DFT results

Formula	Space group	System	Theory	Remark	Result
BaLi2GeS4	P-42c	-	DFT (LDA)	doubtful: it includes the strain energy of another functional's geometry	energy relative to the I-42m ordering 217.5 meV/atom
ordered Mg2AgAu2In0.5Ga0.5	P2/m	-	PET-OMat-S (machine-learned potential)	-	VRH shear modulus G 19.02 GPa; VRH Young's modulus 52.66 GPa; Poisson's ratio (Hill) 0.384; longitudinal wave speed c_L in a polycrystal 3.229 km s⁻¹; polycrystalline transverse sound velocity 1.402 km s⁻¹; Debye characteristic temperature from elastic data 178.6 K
Zn6S3SeTe2	Cm	-	DFT-HSE06	-	theoretical minimum direct energy gap 1.709 eV
CsSrCO3F	P-6m2	-2% biaxial strain in the (11-20) plane	DD-PBE0	-	theoretical bandgap energy 8.19 eV
PbSnS3	Cmcm	-	PET-MAD-S 1.6 (machine-learned potential)	without LO-TO splitting	top zone-centre optical mode 325 cm^-1
FePbGe	Pbcm	-	DFT-r2SCAN	-	average volume per atom 19.0 Å³/atom
CsRbNiC2	P-6m2	-	DFT-PBEsol	without LO-TO splitting	top zone-centre optical mode 1752 cm^-1
carbon disulfide	Cmce	at 0.5 GPa	r2SCAN+rVV10	doubtful	electron effective mass 1.29 m₀
BaAu2SiS3Se	C2	C2 order with 50% unlike pairs	DFT-PBEsol	-	ΔH_f -0.82 eV atom⁻¹
FePSe	P21/c	-0.75% uniaxial strain along [001]	SevenNet-0 (machine-learned potential)	-	elastic strain energy 0.353 meV/atom; stress along the uniaxial loading direction (positive for tension) -1.041 GPa
Cu3AsS3Se	Amm2	-	DFT-HSE06	doubtful: it includes the strain energy of another functional's geometry	energy relative to the Cm ordering 2.494 meV/atom
Mn2Ru5Co	P3m1	-	SevenNet-l3i5 (machine-learned potential)	without LO-TO splitting	top zone-centre optical mode 459 cm^-1
LiTiRhPb	F-43m	on the lattice of LiZrRhPb	DFT-r2SCAN	-	Poisson's ratio (Hill) 0.341; longitudinal wave speed c_L in a polycrystal 3.809 km s⁻¹; polycrystalline transverse sound velocity 1.873 km s⁻¹; Debye characteristic temperature from elastic data 241.9 K
TaGeW2Si2	Amm2	at 20 GPa	PET-OMat-S (machine-learned potential)	-	average volume per atom 14.1 Å³/atom
Fe3CoAl4	P4/mmm	at 4 GPa	rMS-RPBEl	-	density of electronic states g(E) within roughly 0.2 eV on either side of the Fermi level 0.795 states/eV per atom; spin polarization around the Fermi energy -67.85 %; highest spin magnetic moment among all atomic sites 0.798 μB
MnCoFe2	P4/mmm	+1.5% uniaxial strain along [001]	MEAM (force field)	-	elastic strain energy 0.898 meV/atom; stress along the uniaxial loading direction (positive for tension) 1.583 GPa